Calculated properties

When a neutral vacancy on the Ti sublattice (VTi) in TiTaRuCo5 [Pmm2] (32-site supercell) is calculated with r2SCAN meta-GGA, the density of states within about 0.4 eV of the Fermi energy is 0.786 states/eV per atom, the spin polarization around the Fermi energy is -69.62 %, the M_tot per cell is 24.87 μ_B and the largest local magnetic moment (spin contribution) is 1.664 μ_B.
When Sc3MnC3 [Cmcm] is calculated with DFT (PBEsol), the Debye characteristic temperature from elastic data is 624.7 K.
When a (100)-oriented VGa3 surface [I4/mmm] (film thickness 5.5 Å) is calculated with DFT-LDA (remark: doubtful: the cell may not be fully relaxed), the magnetization M is 0.16 μ_B/atom.
When the (11-20) surface of ZnAl4As4Se [R3m] (8.0 Å film) is calculated with DFT-LDA, the conduction band minimum below the vacuum level is 4.35 eV.
When undoped MnF2 (rutile, P42/mnm) is measured, the band gap is 9.0 eV. When an Al-on-Mn substitution (AlMn) in MnF2 [Pbcn] (1 of 8 replaced) is calculated with DD-RSH-CAM (remark: doubtful: the moment doesn't fit the electron count, so bands are partly filled on this k-mesh), the theoretical widest band gap in the vicinity of the Fermi level is 6.684 eV, the theoretical energy gap between occupied and unoccupied states is 0.000 eV, the M_tot per cell is 5.25 μ_B and the largest local magnetic moment (spin contribution) is 4.771 μ_B.
We ran HSE06 hybrid DFT on the (110) surface of Fe2Al [I4/mmm] (10.1 Å film) and found that its electron work function is 4.66 eV.
When a neutral vacancy on the N sublattice (VN) (next to 2 Ni) in Ca2CoNiN2 [Pmmm] (24-site supercell) is calculated with DFT (PBEsol) (remark: doubtful: the cells may be in different spin or electronic states, so their differences needn't come from the stated change), the density of states within about 0.4 eV of the Fermi energy is 0.613 states/eV per atom.
When a Cl-on-B substitution (ClB) (site 2 of 2) in rhombohedral MoB2 (1 of 16 replaced) is calculated with DFT-LDA, the density of states within about 0.4 eV of the Fermi energy is 0.295 states/eV per atom.
When Pd2CoCuIn8 [I4/mmm] is calculated with DFT (PBEsol), the mean atomic volume is 20.5 Å3/atom.
When Ca3PCl3 perovskite is calculated with r2SCAN meta-GGA, the formation energy from the elements is -2.30 eV atom⁻¹.
We ran HSE06 hybrid DFT on a (11-20) thin film of BaLaPd2Ga2 (~9 Å thick, outermost Ga replaced by Pb) (remark: doubtful: this k-mesh is coarse for a metal) and found that its electron work function is 3.51 eV.
We ran PET-OMat-S (machine-learned potential) on Pt4NiAl4Co [Amm2] and found that its Debye characteristic temperature from elastic data is 275.6 K.
We ran HSE06 hybrid DFT on a Zn-on-Al substitution (ZnAl) in La5Pd2Al [Fmmm] (1 of 4 replaced) and found that its ΔE_sub is 0.43 eV.
When Ag2Cu3 [R-3m] is calculated with PET-OMat-S (machine-learned potential), the mean atomic volume is 14.4 Å3/atom.
We ran DFT (PBEsol) on YScInN3 [P4/nmm] and found that its Debye characteristic temperature from elastic data is 611.3 K.
When a (11-20)-oriented VMo2CrN4 surface [P-6m2] (film thickness 6.9 Å) is calculated with r2SCAN meta-GGA, the density of states within about 0.2 eV of the Fermi energy is 0.649 states/eV per atom.